Simulation summary

low-density a-InGaZnO4 (ρ = 4.75 g/cm³), O atom (bonded to 2 In and 2 Zn at 1.88 to 2.28 Å), quenched sample no. 6, free of defects by DFT-r2SCAN (remark: such values missed their lab check; a learned potential made the glass) → C_Q (e²qQ/h) of ¹⁷O 2.29 MHz, asymmetry parameter η of the electric field gradient tensor 0.33
Mn at the coherent twin boundary of a Σ3 (111)[1-10] symmetric tilt bicrystal of fcc Cu, occupying Cu lattice sites, 1.51 solutes per nm² by PBEsol + Landauer transport (remark: the same calculation in r2SCAN missed its lab check on pure metals' clean boundaries; the solute hardly binds there; the solute's site lies off the boundary plane; what a magnetic solute adds depends strongly on the functional; may not be converged) → solute-induced increase in specific grain boundary resistance 0.0775 fΩ m², specific resistance 0.104 fΩ m², average reflection probability R 10.4 %, Landauer conductance per unit cross-sectional area 0.9987 ×10¹⁵ S/m²